First-principles data

DFT-PBE gives TiVGe4 (F222) a unit-cell edge length a of 4.984 Å, a cell length b of 8.551 Å, a unit-cell parameter c of 8.730 Å, a ρ_calc of 6.951 g/cm3, an average nearest-neighbour interatomic distance of 2.610 Å and a minimum distance between any two atoms of 2.607 Å.